Calculations on the (01-12) surface of HfW4C5 (R3m) with r²SCAN yield a surface energy of 3.14 J/m².

Calculations on Sr4Bi6O19 (I23) with r²SCAN+rVV10 yield a shear modulus of 34 GPa and a Young's modulus of 83 GPa.

With r²SCAN, we obtain for Mn4Ir2Pd5Cu (P4/mmm) a net moment of 0.00 μB per atom.

Calculations on Mn3Co4Ga5 (P2/m) with r²SCAN yield a density of 8.11 g/cm³, an energy above competing phases of 53 meV/atom, a cohesive energy of 3.75 eV/atom and a states at Fermi level of 0.38 per eV per atom.

Calculations on Pd3AgGe (P4/nmm) with r²SCAN yield an energy of formation of -0.34 eV per atom.

Calculations on Sn7Ge3 (Imm2) with r²SCAN yield a net moment of 0.00 μB per atom.

Calculations on Sr2CdAs2 (Cmc21) with r²SCAN+rVV10 yield a computed band gap of 0.98 eV.

With r²SCAN, we obtain for Hf2CuSi3 (Amm2) a volume of 15.7 Å³ per atom.

With r²SCAN+rVV10, we obtain for Pt3GeSe5 (Cm) a volume of 20.5 Å³ per atom.

With HSE06, we obtain for SrAgNbO4 (Cccm) a volume of 15.2 Å³ per atom.

With r²SCAN+rVV10, we obtain for LaZnS3 (P21/c) (without spin polarization) a computed band gap of 1.48 eV.

Calculations on Ta7P (Cmcm) (without spin polarization) with r²SCAN+rVV10 yield a density of 15.66 g/cm³, a cohesive energy of 8.08 eV/atom and a states at Fermi level of 0.747 per eV per atom.